| Compound | Symmetry | System | Functional | Remark | Result |
|---|---|---|---|---|---|
| STe<sub>3</sub>W<sub>2</sub> | Cm | - | r²SCAN+rVV10 | - | directionally averaged hole effective mass (harmonic mean) 1.356 mₑ; Hill shear modulus 32.51 GPa; Hill Young's modulus E<sub>H</sub> 77.46 GPa; mixing energy relative to WS<sub>2</sub> and WTe<sub>2</sub> in the P63/mmc structure 34.36 meV atom⁻¹; Poisson's ratio (Hill) 0.192 |
| Li8O2Br3Cl | Amm2 | - | LAK | - | directionally averaged hole effective mass (harmonic mean) 2.021 mₑ |
| Rb2Co2NiS4 | Fmmm | - | r²SCAN+rVV10 | doubtful | directionally averaged hole effective mass (harmonic mean) 3.067 mₑ |
| AlBiO<sub>6</sub>Sr<sub>2</sub> | I4/m | - | r²SCAN+rVV10 | doubtful | directionally averaged hole effective mass (harmonic mean) 1.275 mₑ |
| O<sub>4</sub>SrTe | P2/c | - | BEEF-vdW | - | directionally averaged hole effective mass (harmonic mean) 2.776 mₑ; Hill shear modulus 28.61 GPa; Hill Young's modulus E<sub>H</sub> 76.59 GPa; Poisson's ratio (Hill) 0.338; longitudinal wave velocity of the polycrystalline aggregate 4.820 km/s |
| Bi<sub>2</sub>CaO<sub>6</sub> | P-31m | - | r2SCAN | - | directionally averaged hole effective mass (harmonic mean) 3.598 mₑ |
| Hf<sub>2</sub>SSe<sub>3</sub> | P2/m | 2D sheet, 1L | rVV10 | - | directionally averaged hole effective mass (harmonic mean) 0.192 mₑ |
| Au<sub>4</sub>K<sub>4</sub>SSe<sub>7</sub> | Imm2 | - | r2SCAN | - | directionally averaged hole effective mass (harmonic mean) 1.702 mₑ; mixing energy relative to KAuSe<sub>2</sub> and KAuS<sub>2</sub> in the P4/mbm structure 2.123 meV atom⁻¹ |
| Ca6SeTe4S | C2/m | - | r2SCAN | - | directionally averaged hole effective mass (harmonic mean) 0.380 mₑ; Hill shear modulus 29.56 GPa; Hill Young's modulus E<sub>H</sub> 72.48 GPa; mixing energy relative to Ca<sub>6</sub>SeTe<sub>5</sub> and Ca<sub>6</sub>SeS<sub>5</sub> in the C2/m structure 28.05 meV atom⁻¹; Poisson's ratio (Hill) 0.226; longitudinal wave velocity of the polycrystalline aggregate 4.577 km/s |
| Cs<sub>2</sub>Pb<sub>2</sub>STe<sub>2</sub> | C2/m | - | r2SCAN | - | directionally averaged hole effective mass (harmonic mean) 1.210 mₑ |
| Ga4NAs2Sb | Fmm2 | - | PBEsol | doubtful: the gap is so narrow that the bands may be inverted | directionally averaged hole effective mass (harmonic mean) 0.072 mₑ |
| Bi<sub>3</sub>PRh<sub>4</sub>S<sub>4</sub> | R3 | - | SCAN+rVV10 | - | directionally averaged hole effective mass (harmonic mean) 0.401 mₑ; median photon energy of the optical transitions 2.561 eV |